Simulation summary

CF3C(O)2CHC(CF3)O* → CHC(CF3)O* + CF3C(O)O* on Rh(211) by RPBE//rev-vdW-DF2 (remark: the top lies below the separated reactants or products) => activation barrier from the adsorbed reactant -0.10 eV
polar orthorhombic (Pca21) Hf0.5Zr0.5O2 with Ti on 6.25% of the cation sites, (001) film at +3% biaxial strain, one quasi-random Hf15Zr15Ti2O64 cell, lowest unconstrained path found for polarization reversal in 32 formula units by LDA (remark: not checked against measurements; the path passes a structure below both polar states; its saddle is one of uniform reversal) => switching barrier 6.4 meV per formula unit
the gas-phase dissociative electron attachment e⁻ + SnMe3(OiPr) → SnMe3⁻ + OiPr by ωB97M-V//ωB97X-D3(BJ) (remark: not checked against measurements) => thermochemical threshold energy at 0 K 2.01 eV
PF3 adsorbed on Al/Ru-terminated RuAl(110), 1.01 nm² cell by harmonic free energies on r2SCAN+rVV10//rev-vdW-DF2 (remark: not checked against measurements; rough, and ignores reactions) => equilibrium coverage (200 °C, under 10 Pa of PF3) 4.9 per nm², equilibrium coverage (300 °C, under 10 Pa of PF3) 4.9 per nm², equilibrium coverage (400 °C, under 10 Pa of PF3) 3.9 per nm²
indium zinc oxide (amorphous, 1 In per 1 Zn), In atom (bonded to 6 O; 2.55 Å from the defect) at an O vacancy holding one H (charge -1; as H on metal; the missing O was bonded to 4 In; nearest metals In at 1.9 Å, In at 2.1 Å, In at 2.3 Å, In at 2.6 Å and Zn at 3.1 Å) by r2SCAN (remark: not checked against measurements; a learned potential made the glass; it may ionize in a larger cell; metals trap two of the electrons, and in HSE06 such forms are almost never as stable as charge +1; without the cell's charged background, about 0.2 eV higher per unit of positive charge; with the core hole its sign may differ) => initial-state In 1s binding-energy shift (relative to its element's mean in the defect-free film) 0.05 eV, initial-state In 1s binding-energy shift (relative to the same atom without the defect) 0.09 eV
SiO2/Si(110), Si atom (bonded to 2 O at 1.64 to 1.68 Å and 2 Si at 2.35 to 2.37 Å; 2.4 Å from the defect's centre; 0.9 Å into the Si from the interface) at a Si vacancy (charge 0; 1.0 Å into the Si from the interface) in a stack by PBEsol ΔSCF on HSE06 geometries (remark: atoms' shifts narrowly missed their lab check; one small model of the interface; atoms move off their sites; the frozen core made Si's shifts 12% too large in test molecules) => core-level Si 2p binding-energy shift (relative to the mean line inside the Si without the defect) 1.51 eV, initial-state part of the Si 2p shift (relative to the mean line inside the Si without the defect) 0.87 eV, final-state (screening) part of the Si 2p shift (relative to the mean line inside the Si without the defect) 0.64 eV
gas-phase reaction Ga(iPr)3 + HF → Ga(iPr)2F + C3H8 by CCSD(T)//PBE0-D3(BJ) (remark: not checked against measurements; the barrier from the reactants' complex may be much higher) => activation enthalpy at 298 K (one step, from separated reactants) 17.3 kJ/mol
single Ru atom on freestanding GaS monolayer with one S vacancy in the top S layer by rev-vdW-DF2 on r2SCAN+rVV10 geometries (remark: the same calculation in r2SCAN+rVV10 missed its lab check) => binding energy (at its deepest site, against the free atom, positive if bound) 7.09 eV, energy relative to an adatom on the pristine sheet (at its deepest site) -5.11 eV
Ir(111) slab with a p(2×2) array of O adatoms in threefold fcc positions (¼ monolayer), Cl atom (bonded to H, and to Ir of the surface; donating an H bond to O) of intact adsorbed HCl, coverage 0.98 per nm² by r2SCAN ΔSCF on r2SCAN+rVV10 geometries (remark: at best metastable, as a reacted form is lower) => core-level Cl 2p3/2 binding energy (from the Fermi level, calibrated to one measured line) 200.17 eV
alpha-quartz SiO2, C atom occupying an O lattice site, charge 0, spin 1, about C1 symmetry, nucleus: C with 2 Si at 1.79 Å, part of the defect and with the most spin by DD-PBE0 on HSE06 geometries => isotropic ¹³C hyperfine coupling a 109 MHz, axial ¹³C hyperfine coupling b (A∥ = a + 2b) -36.9 MHz, net spin on the atom (in its Voronoi cell) 1.725 electrons
CCHCH(O)CCC* → CCCCHO* + CHC* on Ru(10-11) by rev-vdW-DF2 (remark: this method missed its lab check) => activation barrier from the adsorbed reactant 0.70 eV
Si4O5N2 on Si(001), Si atom (bonded to 2 O at 1.62 to 1.64 Å, 1 N at 1.72 Å and 1 Si at 2.32 Å; 0.9 Å into the amorphous Si4O5N2 from the interface) in a stack by HSE06 (remark: one small model of the interface) => intrinsic-atomic-orbital (IAO) charge of Si (ground state) 1.29 e
free-standing (001) slab of polar orthorhombic (Pca21) ZrO2 with 6 cation layers, polar axis c, at -3% biaxial strain, with 1 × (OH⁻ added on the positive face and H⁺ added on the negative face) per 25 Å² cell by r2SCAN+rVV10 (remark: not checked against measurements; sensitive to the arrangement of H; the k-mesh can miss a band edge) => ionisation energy (polarization's positive face) 5.96 eV, ionisation energy (polarization's negative face) 6.70 eV, electron affinity (polarization's positive face) 2.91 eV, electron affinity (polarization's negative face) 3.65 eV, computed band gap (counting any surface states) 3.04 eV
the gas-phase ion-pair formation e⁻ + Al(OEt)3 → Al(OEt)2⁻ + OEt⁺ (rearranged) + e⁻ by r2SCAN-D4//ωB97X-D3(BJ) (remark: not checked against measurements) => thermochemical threshold energy at 0 K 9.65 eV
orthorhombic Si2ON2 in Cmc21, no. 36, Cd atom occupying a Si lattice site by DD-RSH-CAM (remark: a further charge may be stable) => lowest stable charge -4 e
beta-Ga2O3 in C2/m, no. 12, P atom occupying an O lattice site, charge +1, on the O site with 3 Ga at 1.84 to 1.94 Å, atom: Ga with 5 O at 1.87 to 2.38 Å and 1 P at 2.24 Å, 2.2 Å from the defect by r2SCAN ΔSCF (remark: such values missed their lab check, which had only other elements) => core-level Ga 2p binding-energy shift (relative to the same site in the perfect crystal) 0.26 eV, core-level Ga 2p binding-energy shift (relative to the mean over Ga's sites in the perfect crystal) 0.21 eV, initial-state part of the Ga 2p shift (relative to the same site in the perfect crystal) 0.62 eV, final-state (screening) part of the Ga 2p shift (relative to the same site in the perfect crystal) -0.36 eV
rutile TiO2 with 1 Zr for Ti in 8 formula units, (101) film clamped to the lattice of IrO2, space group P-1 by HSE06 on r2SCAN+rVV10 geometries (remark: not checked against measurements; for one orientation of the dopants) => computed band gap 3.54 eV
aqueous Si-N bond scission in Si(NH2)F2-N(SiH3)2 (a cluster representing silicon nitride) by HF in the presence of H3O⁺, 3 further explicit waters, etchant at 1 mol/L, its parts already together, associative path by r2SCAN-D4/SMD//B3LYP-D4 (remark: this method missed its lab check) => Gibbs energy of the third intermediate relative to the separated reactants (adduct, 25 °C) -81.0 kJ/mol, Gibbs energy of the fourth transition state relative to the separated reactants (H transfer, 25 °C) -66.5 kJ/mol, Gibbs energy of the fourth intermediate relative to the separated reactants (adduct, 25 °C) -75.4 kJ/mol, Gibbs energy of the fifth transition state relative to the separated reactants (Si-N breaks, 25 °C) -50.9 kJ/mol, Gibbs energy of the product complex relative to the separated reactants (25 °C) -77.2 kJ/mol
D019 Al3Y, r2SCAN structure by LAK + Boltzmann transport with a constant relaxation time (remark: the same calculation in r2SCAN missed its lab check on Hall coefficients for a constant mean free path; so anisotropic that a polycrystal's value can lie far from the mean) => ordinary weak-field Hall coefficient at 295 K (negative if electron-like) (field along a) 4.15 ×10⁻¹⁰ m³/C, ordinary weak-field Hall coefficient at 295 K (negative if electron-like) (field along c) 2.66 ×10⁻¹⁰ m³/C, ordinary weak-field Hall coefficient at 295 K (negative if electron-like) (averaged over directions) 3.65 ×10⁻¹⁰ m³/C
anatase TiO2 in I41/amd, no. 141, Sn atom occupying a Ti lattice site, charge 0 by r2SCAN (remark: such values missed their lab check, which had only other elements) => initial-state Ti 2p binding-energy shift from the perfect crystal (mean over 4 atoms 3.1 Å from the defect's centre) -0.05 eV, initial-state Ti 2p binding-energy shift from the perfect crystal (mean over 4 atoms 3.8 Å from the defect's centre) -0.05 eV
2×1-reconstructed (001) face of Si0.25Ge0.75 otherwise covered with hydrogen, band of the antisymmetric Ge-H stretch of GeH3 bonded to Si (4 modes per cell) at the reacting site after the step Ge2H6(g) → GeH3* + GeH3* (at the two atoms of one dimer (bare Si and bare Si)), 2.5 nm² cell by PBEsol (remark: not checked against measurements; the product may have lower forms; rough, from few k-points) => infrared intensity (per cell, summed over both in-plane directions) 550 km/mol
gas-phase reaction SiCl3CH3 → SiCl2CH2 + HCl by r2SCAN+rVV10//PBE0-D3(BJ) => reaction enthalpy at 298 K 346.6 kJ/mol
clean GaN(11-20) surface, reaction N2H4(g) → N2H3* + H* (dissociative adsorption; N2H3 goes to the Ga atom and H to the N atom) at two bonded surface atoms (bare Ga and bare N), 1.14 nm² cell by r2SCAN+rVV10 (remark: charges from the smooth valence density) => Bader charge of the reacting Ga atom at the transition state 1.61 e, Bader charge of the reacting H atom at the transition state 0.47 e
native-oxide model for ruthenium consisting of a disordered RuO2 layer on Ru(0001) with 3.8 OH per square nanometre, reaction O-H* + Ru(tmm)(CO)3 → O-Ru(CO)3(tmm·H)* (Ru(tmm)(CO)3 = tricarbonyl(trimethylenemethane)ruthenium) at a full inhibitor layer of (dimethylamino)trimethylsilane (bound by SiMe3(NMe2) + H* → SiC3H9* + C2H7N; 2.5 per nm²), less one molecule per cell,, 1.57 nm² cell by optB88-vdW//r2SCAN+rVV10 (remark: not checked against measurements; its electronic state is in doubt; one patch of a glass that a learned potential made; other bonds change too) => transition-state energy (relative to the separated reactants) 0.60 eV, activation barrier (from the adsorbed state) 1.24 eV, shift of the transition-state energy by the inhibitor (inhibited less uninhibited surface, each at its best site) 0.79 eV, reaction energy (from the separated reactants to the adsorbed products) -0.24 eV
tetragonal (P42/nmc) ZrO2 with Tm on 12.5% of the cation sites and compensating vacancies on 3.12% of the O sites, stress-free, one quasi-random Zr28Tm4O62 cell by r2SCAN+rVV10 (remark: not checked against measurements) => shortest edge of the pseudocubic cell 5.113 Å, middle edge of the pseudocubic cell 5.119 Å, longest edge of the pseudocubic cell 5.155 Å
α-Al2O3, N atom occupying an O lattice site neighboring an O vacancy, charge -1, atom: O with 4 Al at 1.83 to 2.02 Å, 2.6 Å from the defect by HSE06 ΔSCF on r2SCAN geometries (remark: such values missed their lab check) => core-level O 1s binding-energy shift (relative to the perfect crystal) -0.67 eV
gaseous YI2, name: yttrium diiodide by binary-encounter-Bethe (BEB) theory on Hartree-Fock orbitals with an ωB97M-V threshold (remark: not checked against measurements; Hartree-Fock's electronic state may differ from DFT's) => total electron-impact ionization cross section at 8 eV 0.442 Å², total electron-impact ionization cross section at 10 eV 0.982 Å², total electron-impact ionization cross section at 12 eV 2.90 Å², total electron-impact ionization cross section at 15 eV 6.31 Å², total electron-impact ionization cross section at 20 eV 10.2 Å², total electron-impact ionization cross section at 30 eV 14.0 Å²
clean TiSi2(001) with the C54 structure, HfCl4 adsorbed on a full inhibitor layer of pyridine (bound by pyridine → C5H4N* + H*; 3.8 per nm²), 1.57 nm² cell, gas at 10 Pa by transition-state theory on r2SCAN+rVV10 (remark: not checked against measurements; the slab has a lower form; with estimated vibrations) => log10 of the equilibrium fractional coverage by the intact molecule, ignoring reactions (250 °C) -8.5
hexagonal BaZnPb intermetallic in P63/mmc, no. 194, r2SCAN structure by r2SCAN + SOC + Boltzmann transport with a constant relaxation time (remark: the same calculation in r2SCAN missed its lab check on Hall coefficients for a constant mean free path; a component's sign depends on the scattering that is assumed; so anisotropic that a polycrystal's value can lie far from the mean) => ordinary weak-field Hall coefficient at 295 K (negative if electron-like) (field along a) 12.0 ×10⁻¹⁰ m³/C, ordinary weak-field Hall coefficient at 295 K (negative if electron-like) (field along c) -168 ×10⁻¹⁰ m³/C, ordinary weak-field Hall coefficient at 295 K (negative if electron-like) (averaged over directions) -48.1 ×10⁻¹⁰ m³/C
polar orthorhombic (Pca21) ZrO2 with S on 3.12% of the anion sites, stress-free, Zr32O62S2 cell, single domain, axis 1 the long one and 3 along the polarization as counted from fluorite by r2SCAN+rVV10 => clamped-ion piezoelectric constant e33 0.60 C/m², internal-strain part of the piezoelectric constant e33 -2.34 C/m², clamped-ion elastic constant C33 394 GPa
cubic gallium arsenide (GaAs) in F-43m, no. 216, S replacing As at a full screw dislocation, Burgers vector 1/2⟨110⟩, line along ⟨110⟩, core structure: glide set, reconstructed with a double period, one defect per 16.0 Å of line by r2SCAN => distance from S to its nearest atom (in the bulk, charge +1) 2.49 Å, Löwdin charge of S (in the bulk, charge +1) -0.10 e
the reaction AlH2(CH3)* → AlH(CH3)* + H* on Al-terminated Al3Ti(110) by rev-vdW-DF2 (remark: this method puts whole depositions too far uphill) => reaction energy (each species adsorbed separately) 0.05 eV